First-principles data

ZnInGaO4 in R3m, Na on In's site, ordered model, charge -2, no free-carrier scattering, 1e20 defects/cm³; HSE06 (partly with r2SCAN force constants) + T-matrix and Boltzmann transport (remark: the same calculation in r2SCAN missed its lab check on dopants that give free carriers; the change in the bonds probably reaches beyond the atoms calculated; the real, disordered material conducts heat much less well); ⟨τph-def⁻¹⟩ at 0.5 THz (mass difference only): 0.0090 ns⁻¹; ⟨τph-def⁻¹⟩ at 1 THz (mass difference only): 0.13 ns⁻¹; ⟨τph-def⁻¹⟩ at 1.5 THz (mass difference only): 0.66 ns⁻¹; ⟨τph-def⁻¹⟩ at 2 THz (mass difference only): 1.6 ns⁻¹; ⟨τph-def⁻¹⟩ at 3 THz (mass difference only): 12 ns⁻¹; ⟨τph-def⁻¹⟩ at 4 THz (mass difference only): 27 ns⁻¹
beta-Ga2O3 in C2/m, No. 12, arsenic substituting for gallium, octahedral Ga site, neutral, 1e20 defects/cm³; HSE06 (partly with r2SCAN force constants) + T-matrix and Boltzmann transport (remark: the same calculation in r2SCAN missed its lab check); ⟨τph-def⁻¹⟩ at 1.5 THz (mass difference only): 0.0025 ns⁻¹; ⟨τph-def⁻¹⟩ at 2 THz (mass difference only): 0.0096 ns⁻¹; ⟨τph-def⁻¹⟩ at 3 THz (mass difference only): 0.059 ns⁻¹; ⟨τph-def⁻¹⟩ at 4 THz (mass difference only): 0.54 ns⁻¹; ⟨τph-def⁻¹⟩ at 6 THz (mass difference only): 0.50 ns⁻¹
AlN, lanthanum substituting for aluminum, neutral, 1e20 defects/cm³; HSE06 (partly with r2SCAN force constants) + T-matrix and Boltzmann transport (remark: the same calculation in r2SCAN missed its lab check; from a small supercell, whose images affect the defect strongly); ⟨τph-def⁻¹⟩ at 2 THz (mass difference only): 3.1 ns⁻¹; ⟨τph-def⁻¹⟩ at 3 THz (mass difference only): 34 ns⁻¹; ⟨τph-def⁻¹⟩ at 4 THz (mass difference only): 330 ns⁻¹; ⟨τph-def⁻¹⟩ at 6 THz (mass difference only): 110 ns⁻¹; ⟨τph-def⁻¹⟩ at 8 THz (mass difference only): 59 ns⁻¹; ⟨τph-def⁻¹⟩ at 12 THz (mass difference only): 72 ns⁻¹
zinc-blende AlP, tin substituting for aluminum, charge +1, no free-carrier scattering, 1e20 defects/cm³; PBEsol (partly with r2SCAN force constants) + T-matrix and Boltzmann transport (remark: the same calculation in r2SCAN missed its lab check on dopants that give free carriers); ⟨τph-def⁻¹⟩ at 1 THz (mass difference only): 0.63 ns⁻¹; ⟨τph-def⁻¹⟩ at 1.5 THz (mass difference only): 5.5 ns⁻¹; ⟨τph-def⁻¹⟩ at 2 THz (mass difference only): 50 ns⁻¹; ⟨τph-def⁻¹⟩ at 3 THz (mass difference only): 110 ns⁻¹; ⟨τph-def⁻¹⟩ at 4 THz (mass difference only): 48 ns⁻¹; ⟨τph-def⁻¹⟩ at 6 THz (mass difference only): 39 ns⁻¹
AlSb, phosphorus substituting for antimony, neutral, 1e20 defects/cm³; r2SCAN + T-matrix and Boltzmann transport (remark: this method missed its lab check); ⟨τph-def⁻¹⟩ at 0.5 THz (mass difference only): 0.036 ns⁻¹; ⟨τph-def⁻¹⟩ at 1 THz (mass difference only): 0.59 ns⁻¹; ⟨τph-def⁻¹⟩ at 1.5 THz (mass difference only): 3.7 ns⁻¹; ⟨τph-def⁻¹⟩ at 2 THz (mass difference only): 15 ns⁻¹; ⟨τph-def⁻¹⟩ at 3 THz (mass difference only): 76 ns⁻¹
cubic C in Fd-3m, No. 227, chromium at a substitutional site, neutral, 2 unpaired electrons, 1e20 defects/cm³; r2SCAN + T-matrix and Boltzmann transport (remark: this method missed its lab check; leaves out scattering by the defect's spin or reorientation); ⟨τph-def⁻¹⟩ at 4 THz (mass difference only): 0.58 ns⁻¹; ⟨τph-def⁻¹⟩ at 6 THz (mass difference only): 4.2 ns⁻¹; ⟨τph-def⁻¹⟩ at 8 THz (mass difference only): 24 ns⁻¹; ⟨τph-def⁻¹⟩ at 12 THz (mass difference only): 360 ns⁻¹; ⟨τph-def⁻¹⟩ at 16 THz (mass difference only): 97 ns⁻¹; ⟨τph-def⁻¹⟩ at 24 THz (mass difference only): 74 ns⁻¹
sapphire (Al2O3), nitrogen substituting for oxygen, charge +5, N relaxed off the site, like an interstitial beside a vacancy, no free-carrier scattering, 1e20 defects/cm³; HSE06 (partly with r2SCAN force constants) + T-matrix and Boltzmann transport (remark: the same calculation in r2SCAN missed its lab check on dopants that give free carriers); ⟨τph-def⁻¹⟩ at 2 THz (mass difference only): 0.00038 ns⁻¹; ⟨τph-def⁻¹⟩ at 3 THz (mass difference only): 0.0019 ns⁻¹; ⟨τph-def⁻¹⟩ at 4 THz (mass difference only): 0.0060 ns⁻¹; ⟨τph-def⁻¹⟩ at 6 THz (mass difference only): 0.031 ns⁻¹; ⟨τph-def⁻¹⟩ at 8 THz (mass difference only): 0.072 ns⁻¹; ⟨τph-def⁻¹⟩ at 12 THz (mass difference only): 2.2 ns⁻¹
InAs, germanium substituting for arsenic, charge -1, no free-carrier scattering, 1e20 defects/cm³; HSE06 (partly with r2SCAN force constants) + T-matrix and Boltzmann transport (remark: the same calculation in r2SCAN missed its lab check on dopants that give free carriers; the change in the bonds probably reaches beyond the atoms calculated); ⟨τph-def⁻¹⟩ at 0.5 THz (mass difference only): 2.2e-05 ns⁻¹; ⟨τph-def⁻¹⟩ at 1 THz (mass difference only): 0.00052 ns⁻¹; ⟨τph-def⁻¹⟩ at 1.5 THz (mass difference only): 0.0071 ns⁻¹; ⟨τph-def⁻¹⟩ at 2 THz (mass difference only): 0.0096 ns⁻¹
Si, thallium at a substitutional site, charge -1, no free-carrier scattering, 1e20 defects/cm³; r2SCAN + T-matrix and Boltzmann transport (remark: this method missed its lab check on dopants that give free carriers); ⟨τph-def⁻¹⟩ at 1 THz (mass difference only): 1.5 ns⁻¹; ⟨τph-def⁻¹⟩ at 1.5 THz (mass difference only): 14 ns⁻¹; ⟨τph-def⁻¹⟩ at 2 THz (mass difference only): 180 ns⁻¹; ⟨τph-def⁻¹⟩ at 3 THz (mass difference only): 140 ns⁻¹; ⟨τph-def⁻¹⟩ at 4 THz (mass difference only): 76 ns⁻¹; ⟨τph-def⁻¹⟩ at 6 THz (mass difference only): 75 ns⁻¹
MgO, boron substituting for magnesium, charge -1, B relaxed off the site, no free-carrier scattering, 1e20 defects/cm³; PBEsol (partly with r2SCAN force constants) + T-matrix and Boltzmann transport (remark: the same calculation in r2SCAN missed its lab check on dopants that give free carriers); ⟨τph-def⁻¹⟩ at 2 THz (mass difference only): 0.029 ns⁻¹; ⟨τph-def⁻¹⟩ at 3 THz (mass difference only): 0.15 ns⁻¹; ⟨τph-def⁻¹⟩ at 4 THz (mass difference only): 0.47 ns⁻¹; ⟨τph-def⁻¹⟩ at 6 THz (mass difference only): 2.4 ns⁻¹; ⟨τph-def⁻¹⟩ at 8 THz (mass difference only): 11 ns⁻¹; ⟨τph-def⁻¹⟩ at 12 THz (mass difference only): 14 ns⁻¹
monoclinic ZrO2 in P2_1/c, No. 14, indium substituting for zirconium, charge -1, no free-carrier scattering, 1e20 defects/cm³; r2SCAN + T-matrix and Boltzmann transport (remark: this method missed its lab check on dopants that give free carriers; the host's anharmonic force constants fit less well than usual); ⟨τph-def⁻¹⟩ at 1.5 THz (mass difference only): 0.037 ns⁻¹; ⟨τph-def⁻¹⟩ at 2 THz (mass difference only): 0.13 ns⁻¹; ⟨τph-def⁻¹⟩ at 3 THz (mass difference only): 1.2 ns⁻¹; ⟨τph-def⁻¹⟩ at 4 THz (mass difference only): 4.5 ns⁻¹; ⟨τph-def⁻¹⟩ at 6 THz (mass difference only): 5.5 ns⁻¹; ⟨τph-def⁻¹⟩ at 8 THz (mass difference only): 5.9 ns⁻¹
zinc-blende AlAs in F-43m, C on As's site, charge -1, no free-carrier scattering, 1e20 defects/cm³; r2SCAN + T-matrix and Boltzmann transport (remark: this method missed its lab check on dopants that give free carriers); ⟨τph-def⁻¹⟩ at 0.5 THz (mass difference only): 0.011 ns⁻¹; ⟨τph-def⁻¹⟩ at 1 THz (mass difference only): 0.17 ns⁻¹; ⟨τph-def⁻¹⟩ at 1.5 THz (mass difference only): 0.89 ns⁻¹; ⟨τph-def⁻¹⟩ at 2 THz (mass difference only): 3.0 ns⁻¹; ⟨τph-def⁻¹⟩ at 3 THz (mass difference only): 20 ns⁻¹; ⟨τph-def⁻¹⟩ at 4 THz (mass difference only): 62 ns⁻¹